First-principles data

- LaScTa2O8 [#5]: PBE+rVV10L (remark: doubtful: it includes the strain energy of another functional's geometry) ΔHf -3.20 eV per atom
- Ru2IrAg [#47]: DFT-PBE ΔHf 0.36 eV per atom
- InTaS2Se2 [#14]: DFT-PBE (remark: doubtful: it includes the strain energy of another functional's geometry) ΔHf -0.48 eV per atom
- Al4As3Sb [Amm2]: PBE+D3(BJ) (remark: doubtful: it includes the strain energy of another functional's geometry) ΔHf -0.29 eV per atom
- SnGeTe4, freestanding sheet: MACE-MPA-0 (machine-learned potential) ΔHf -0.02 eV per atom
- SnGeO4 [#14]: RPBE (remark: doubtful: it includes the strain energy of another functional's geometry) ΔHf -1.35 eV per atom
- TiSiN2O [#9]: DFT (LDA) (remark: doubtful: it includes the strain energy of another functional's geometry) ΔHf -2.00 eV per atom
- MnCdV2O7 [#5]: DFT (LDA) (remark: not the ground state) ΔHf -2.21 eV per atom
- VOBr [#59]: PBE+D3(BJ) ΔHf -1.70 eV per atom
- Sn2Si2S2Te3Se3, freestanding sheet: DFT-r2SCAN (remark: doubtful: it includes the strain energy of another functional's geometry) ΔHf -0.22 eV per atom
- In2Al2S5O [C2]: DFT-PBE (remark: doubtful: it includes the strain energy of another functional's geometry) ΔHf -0.92 eV per atom
- NaCrSe2 [R-3m]: DFT (LDA) (remark: doubtful: it includes the strain energy of another functional's geometry) ΔHf -0.75 eV per atom
- Si5C4Ge [I-4]: DFT-PBEsol (remark: doubtful: it includes the strain energy of another functional's geometry) ΔHf 0.01 eV per atom
- Hf2ZrS6 [#162], freestanding sheet, thickness 1 layer: PBE+D3(BJ) ΔHf -1.59 eV per atom
- MoW2O9 [#164]: DFT-PBE ΔHf -2.06 eV per atom
- 2H-WSSe [P63mc]: PET-MAD-S 1.6+D3(BJ) (machine-learned potential) ΔHf -0.81 eV per atom